DFT results

Compound; System; Functional; Remark; H_rel (298 K, separated reactants as zero) [kJ mol⁻¹]
product complex of the gas-phase oxygen transfer MoO2Br2 + CO → MoOBr2 + CO2; singlet; ωB97M-V//ωB97X-D3(BJ); "not checked against measurements; spin-contaminated"; 37.3
the reactant complex of the gas-phase insertion RhH(CO)4 + SiH2 → Rh(SiH3)(CO)4; singlet; PW6B95-D3(BJ)//ωB97X-D3(BJ); not checked against measurements; -70.8
reactant-side complex (gas-phase ligand exchange, AlH(CH3)2 + SiH2Cl2 → Al(CH3)2Cl + SiH3Cl); singlet; PW6B95-D3(BJ)//ωB97X-D3(BJ); not checked against measurements; -34.4
reactant-side complex (HfI4 + SiCl(OSiH3)3 → HfClI3 + SiI(OSiH3)3, gas phase); "singlet; second reactant: a molecular model of a chloride; surface modeled: silica"; r2SCAN-D4//ωB97X-D3(BJ); not checked against measurements; -15.6
product complex of the gas-phase ligand exchange InCp + AlCl3 → InCl + AlCpCl2; singlet; r2SCAN-D4//ωB97X-D3(BJ); not checked against measurements; -89.3
reactant complex (RC) for Si(CH3)3(OCH3) + Si(OOH)(OSiH3)3 → Si(CH3)3(OOSi(OSiH3)3) + CH3OH (gas phase); "singlet; second reactant: a molecular model of a hydroperoxide; surface modeled: silica"; r2SCAN-D4//ωB97X-D3(BJ); not checked against measurements; -46.4
AlH(CH3)Cl···BH2CH3 product complex formed by gas-phase ligand exchange between Al(CH3)2Cl and BH3; singlet; r2SCAN-D4//ωB97X-D3(BJ); not checked against measurements; -156.5
reactant complex of the gas-phase insertion Ru(CH3)Cp(CO)2 + SiH2 → Ru(SiH2CH3)Cp(CO)2; singlet; PW6B95-D3(BJ)//ωB97X-D3(BJ); not checked against measurements; -69.3
product complex in the MoCl3 + CH3Cl abstraction channel of the gas-phase MoCl4 + CH3 reaction; quartet; ωB97M-V//ωB97X-D3(BJ); not checked against measurements; -62.1
reactant complex of the gas-phase oxidative addition NbCp(CO)3 + HCl → NbHCpCl(CO)3; singlet; PW6B95-D3(BJ)//ωB97X-D3(BJ); not checked against measurements; -52.4
NbHCl4···AlH2Cl product complex formed by gas-phase ligand exchange between NbCl5 and AlH3; singlet; PW6B95-D3(BJ)//ωB97X-D3(BJ); not checked against measurements; -173.6
exit-channel complex of the gas-phase Al(CH3)3 + Si(OH)(OSiH3)3 → Al(CH3)2(OH) + Si(CH3)(OSiH3)3 reaction; "singlet; second reactant: a molecular model of a lone silanol; surface modeled: silica"; ωB97M-V//ωB97X-D3(BJ); not checked against measurements; -123.1
reactant complex of the gas-phase abstraction Mo(PhEt)2 + H → Mo(cyclo[C(CH2CH2)CHCHCHCHCH])(PhEt) + H2; "doublet; PhEt: ethylbenzene"; PBE0-D3(BJ)//ωB97X-D3(BJ); not checked against measurements; -1.7
an intermediate of the gas-phase insertion HfCl4 + SiF2 → Hf(SiClF2)Cl3; singlet, with both the old and the new bonds; PW6B95-D3(BJ)//ωB97X-D3(BJ); not checked against measurements; -52.8
MoO2(C2H5)Br···Zn(C2H5)Br product complex formed by gas-phase ligand exchange between MoO2Br2 and Zn(C2H5)2; singlet; PW6B95-D3(BJ)//ωB97X-D3(BJ); not checked against measurements; -106.5
product complex of the gas-phase silylation RuCp2 + SiH4 → Ru(SiH3)Cp + CpH; singlet; ωB97M-V//ωB97X-D3(BJ); not checked against measurements; 48.4